Crystal  Symmetry  System  Method  Remark  Result
alpha-quartz GeO2  -  defect pair of Y on the Ge site and a missing O atom (Y(Ge)–v(O)), lowest formation energy configuration for each q  r²SCAN  not checked against measurements  lowest eigenvalue of the elastic dipole tensor in charge state +1, with the Fermi level at the VBM (positive for lattice expansion) -3.0 eV; second-largest principal value of the elastic dipole tensor Pij at q = +1 with the Fermi level at the valence band edge (positive sign for expansion) -1.2 eV; P1 in the +1 charge state for EF = Ev (elastic dipole principal values ordered P1 ≥ P2 ≥ P3, positive for dilatation of the crystal) 2.7 eV
cubic Sc2O3  Ia-3  migration of the Ca(Sc)–v(Sc) pair, path: the lowest for long-range travel, charge -4  GGA-PBEsol  the pair may not be bound; a rival form or path lies close; not checked against measurements  lowest principal component of the activation elastic dipole tensor, transition state minus the orientation average of the ground state (positive if the crystal expands) -7.3 eV; middle principal value of the elastic dipole difference between the transition state and the orientational average of the ground state, positive for expansion 3.6 eV; highest principal value of the activation elastic dipole tensor (saddle point minus orientation-averaged ground state, positive for expansion) 6.2 eV
4H-SiC  P63mc  N on C's site next to a vacancy of C, on the hexagonal site of C and the quasi-cubic site of C, net spin 0 μB at charge +3 and 1 μB at charge +2, in a metastable form at charge +2  HISS + one-dimensional multiphonon theory with HSE06 coupling  the pair isn't bound at some charges; the repulsion is overstated; such values missed their lab check badly, and real capture can be far faster  hole trapping cross-section at 300 K, direct multiphonon mechanism, trap charge +2 before capture 1.7e-22 cm²
interstitial La in amorphous ZrB2  -  relaxed from the largest voids, site-averaged  PBEsol on r2SCAN geometries  not checked against measurements; a learned potential made the glass  formation energy in the La-rich limit (bulk La reference) 1.84 eV
initially bare Ta(110), after adsorbing 13.0 O per nm²  -  reaction H2O(g) → O(surface) + H2(g), 0.92 nm² cell  r2SCAN+rVV10  this method missed its lab check  mean energy of reaction for building up this coverage from zero -2.49 eV
amorphous In-Zn mixed oxide with a molar In-to-Zn ratio of 1:5  -  Zn atom (bonded to 4 O; 1.86 Å from the defect) at an O vacancy (charge +2; the missing O was bonded to 4 Zn; nearest metals Zn at 1.9 Å, Zn at 2.0 Å, Zn at 2.1 Å, Zn at 2.9 Å and Zn at 3.3 Å)  r²SCAN  not checked against measurements; a learned potential made the glass; without the cell's charged background, about 0.2 eV higher per unit of positive charge; with the core hole its sign may differ  initial-state Zn 1s core-level shift (CLS) from the mean Zn binding energy in the defect-free film 0.33 eV; initial-state zinc 1s core-electron binding energy minus that of the same atom without the defect 0.16 eV
PF3 adsorbed on Rh(100)  -  -  detailed balance with unit sticking on optB88-vdW//rev-vdW-DF2  the same calculation in rev-vdW-DF2 missed its lab check on binding energies  log10(kd/s⁻¹) for desorption at 200 °C -2.3; log10(kd/s⁻¹) for desorption at 300 °C 0.9; log10(kd/s⁻¹) for desorption at 400 °C 3.1
C14 YOs2  P63/mmc  -  r2SCAN + spin-orbit coupling + Boltzmann transport  the same calculation in r2SCAN missed its lab check; the phonons aren't converged; the lattice has imaginary phonons at 295 K in one or more functionals; the mean free path is too short for Boltzmann transport to be reliable  phonon-limited electrical resistivity along a at 295 K 157 μΩ·cm; electron-phonon resistivity at 295 K along [001] 87.9 μΩ·cm; phonon-limited electrical resistivity at 295 K, averaged over directions 124 μΩ·cm